DFT results

## NbRh3In2 [P4/mmm]
DFT-PBEsol results
density of states N(E) averaged over approximately E<sub>F</sub> ± 0.4 eV: 0.548 states/eV per atom
shear modulus (VRH average): 76.29 GPa
aggregate Young's modulus Y (VRH): 202.3 GPa
c<sub>11</sub>: 287.9 GPa
c<sub>12</sub>: 126.3 GPa
c<sub>13</sub>: 163.9 GPa

## tetragonal MgAu<sub>6</sub> [P4/mmm], V<sub>Mg</sub>[0], 28-atom supercell, Mg-rich conditions
DFT-HSE06 results
remark: doubtful: it includes the strain energy of another functional's geometry
formation enthalpy: 1.99 eV

## orthorhombic HfWSi [Pnma], Sn<sub>Si</sub>, 1 of 8 replaced
N12 results
density of states N(E) averaged over approximately E<sub>F</sub> ± 0.4 eV: 0.422 states/eV per atom

## Mg<sub>5</sub>Bi, (10-10) slab, ~8 Å thick ({11-20} of the parent hexagonal lattice), outermost Mg replaced by Cd
HSEsol results
electron work function: 3.79 eV

## Chevrel-phase SrMo<sub>6</sub>S<sub>8</sub>
r2SCAN+SOC results
density of states N(E) averaged over approximately E<sub>F</sub> ± 0.4 eV: 0.495 states/eV per atom

## tetragonal Sr<sub>3</sub>MgIn<sub>2</sub> [P4/mmm]
PET-OMat-S (machine-learned potential) results
remark: doubtful: it relaxed to a cell whose proportions differ from the given one's by over 8%
c<sub>44</sub>: 25.38 GPa
Poisson's ratio (Hill): 0.220
polycrystalline longitudinal sound velocity: 3.472 km s⁻¹
transverse acoustic velocity v<sub>T</sub> in polycrystalline form: 2.080 km s⁻¹
elastic-constant Debye temperature T<sub>D</sub>: 210.0 K

## HgZn2S3 [R3m], (11-20) surface, 7.8 Å film
DFT-r2SCAN results
surface energy σ: 0.33 J/m²

## Ti2PtPd [Cmmm], Cd substituting for Pd, 1 in 8
HSEsol results
density of states N(E) averaged over approximately E<sub>F</sub> ± 0.4 eV: 0.773 states/eV per atom